First-principles data

MgLaCd₂ [Fm3̄m]
functional: HSE
remark: doubtful: it includes the strain energy of another functional's geometry
energy of formation: -0.4 eV/atom

SrTlO₆I [P312]
functional: DFT-LDA
remark: doubtful: it includes the strain energy of another functional's geometry
energy of formation: -1.5 eV/atom